Computed values

Q: What does harmonic transition-state theory on optB88-vdW//rev-vdW-DF2 give for the reaction SiCl2CH3* → CH3* + SiCl2* on Si-terminated TiSi(210) (axes b < c < a) (remark: the same calculation in rev-vdW-DF2 missed its lab check on barriers)?
A: The log10 k_f(200 °C) in s⁻¹ is -0.9, the log10 k_f(300 °C) in s⁻¹ is 1.6, the log10 k_f(400 °C) in s⁻¹ is 3.3 and the log10 of the reverse rate coefficient in s⁻¹ per surface site at 300 °C, for unit coverages of the reacting species is 8.5.